Ni12As5 (No. 87); r²SCAN; unscreened intraband plasma energy 3.15 eV; smallest principal Drude plasma energy ħω_p 2.90 eV; lowest plasmon frequency 19.28 eV; plasmonic quality factor −ε1/ε2 at 633 nm 0.25; solar absorptance αs (opaque) 42 %; T_lum (film thickness 10 nm) 32 %
La6SnSe3S2 (No. 12); r²SCAN+rVV10; unscreened intraband plasma energy 3.20 eV; smallest principal Drude plasma energy ħω_p 2.82 eV; lowest plasmon frequency 11.74 eV; solar absorptance αs (opaque) 56 %; T_lum (film thickness 10 nm) 58 %; width of the energy range where the principal components of Re ε differ in sign 0.00 eV
La3Pd4Ga7 (No. 12); r²SCAN; unscreened intraband plasma energy 2.99 eV; smallest principal Drude plasma energy ħω_p 2.38 eV; lowest plasmon frequency 13.17 eV; plasmonic quality factor −ε1/ε2 at 633 nm 0.45; solar absorptance αs (opaque) 36 %; T_lum (film thickness 10 nm) 23 %
PtAg2Au5 (No. 55); r²SCAN; unscreened intraband plasma energy 6.62 eV; smallest principal Drude plasma energy ħω_p 6.48 eV; plasmonic quality factor −ε1/ε2 at 633 nm 0.82; solar absorptance αs (opaque) 28 %; T_lum (film thickness 10 nm) 35 %; width of the energy range where the principal components of Re ε differ in sign 0.00 eV
BaLa5Se6 (No. 12); r²SCAN+rVV10; unscreened intraband plasma energy 4.34 eV; smallest principal Drude plasma energy ħω_p 4.14 eV; lowest plasmon frequency 11.05 eV; solar absorptance αs (opaque) 49 %; T_lum (film thickness 10 nm) 71 %; width of the energy range where the principal components of Re ε differ in sign 0.00 eV
VFeNiPt (No. 119); r²SCAN; unscreened intraband plasma energy 4.00 eV; smallest principal Drude plasma energy ħω_p 3.74 eV; lowest plasmon frequency 11.65 eV; solar absorptance αs (opaque) 38 %; T_lum (film thickness 10 nm) 12 %; width of the energy range where the principal components of Re ε differ in sign 0.00 eV
Ca2RhB10 (No. 55); r²SCAN; unscreened intraband plasma energy 3.09 eV; smallest principal Drude plasma energy ħω_p 2.30 eV; lowest plasmon frequency 18.01 eV; solar absorptance αs (opaque) 60 %; T_lum (film thickness 10 nm) 35 %; width of the energy range where the principal components of Re ε differ in sign 0.00 eV
Sc3NbPd12 (P4/mmm); r²SCAN; unscreened intraband plasma energy 3.35 eV; smallest principal Drude plasma energy ħω_p 2.95 eV; lowest plasmon frequency 9.07 eV; solar absorptance αs (opaque) 44 %; T_lum (film thickness 10 nm) 13 %; width of the energy range where the principal components of Re ε differ in sign 0.00 eV